{"compound": "B-tantalum(V) oxide", "measured": "Ta2O5 (phase not stated): cohesive energy = 7.16 eV per atom (atomization enthalpy at 298 K, from measured heats, thermochemical cycle)", "method": "r2SCAN meta-GGA", "cohesive energy per atom with spin-orbit coupling (SOC) [eV per atom]": 7.26}